Task: estimate the r2SCAN result for the (100) surface of LaY4P5 [Immm] (8.0 Å film).
Answer: EA 3.59 eV

Task: estimate the HSE06 result for a sodium dopant on a tin site (Na_Sn) in rutile tin(IV) oxide [P4₂/mnm, No. 136] (doped with 12.5% sodium).
Answer: calculated occupied-unoccupied gap 0.280 eV, total spin magnetic moment of the cell 3 Bohr magnetons and largest local spin magnetic moment μ_spin 0.507 Bohr magnetons

Q: What does PBEsol give for the (010) diboron trioxide-II surface (4.6 Å slab)?
A: The avg. NN distance rNN is 1.376 Å, the geometric slab thickness excluding atomic radii is 3.296 Å and the separation of the closest pair of atoms is 1.342 Å.

Q: What does r2SCAN give for a scandium dopant on a gadolinium site (Sc_Gd) (site 1 of 3) in monoclinic gadolinium sesquioxide [C2/m, No. 12] (doped with 16.7% scandium)?
A: The total spin magnetic moment of the cell is 35 Bohr magnetons and the largest local spin magnetic moment μ_spin is 6.752 Bohr magnetons.